First-principles data

crystal  system  method  remark  log10 of the uptake selectivity for Cu(111) over ZrO2 (ratio of rates) at 150 °C  log10 of the uptake selectivity for Cu(111) over ZrO2 (ratio of rates) at 250 °C  log10 of the uptake selectivity for Cu(111) over ZrO2 (ratio of rates) at 350 °C
pristine Cu(111) against hydroxylated m-ZrO2(-111) carrying 4.5 μ-OH per nm²  initial uptake of tetrakis(dimethylamido)zirconium with no inhibitor, p_precursor = 10 Pa  transition-state theory on r2SCAN+rVV10 (no better than guessing on published processes)  this method missed its lab check on sticking probabilities; first steps on ideal surfaces, not a film's selectivity; this approach missed its lab check on selectivity; uptake on Cu(111) may be too high; uptake on ZrO2 may be too high  0.0  0.0  0.0